{"formula": "Cu1 O4 Pt1", "sg": "P21/c, #14", "xc": "r²SCAN", "computed band gap [eV]": 0.0}
{"formula": "Cl6 Cs1 Sn1 Tm1", "sg": "P312, #149", "xc": "HSE", "remark": "4f levels left out", "computed band gap [eV]": 4.8}
{"formula": "Ba2 Ge1 O2 S2", "sg": "P21/m, #11", "xc": "HSE", "computed band gap [eV]": 4.0}
{"formula": "Na2TbHoS4", "sg": "P2/m", "xc": "HSE", "remark": "4f levels left out", "computed band gap [eV]": 3.2}
{"formula": "C26H30N8O6S2", "sg": "P-1", "xc": "HSE", "computed band gap [eV]": 2.7}
{"formula": "Cl1 N1 O4 S1", "sg": "P21/c, #14", "xc": "HSE", "computed band gap [eV]": 3.4}
{"formula": "Co1 Fr4 O3", "sg": "P-1, #2", "xc": "r2SCAN+U+rVV10", "computed band gap [eV]": 1.2}
{"formula": "Mo3 Nb1 Ta1", "sg": "C2/m, #12", "xc": "r²SCAN", "computed band gap [eV]": 0.0}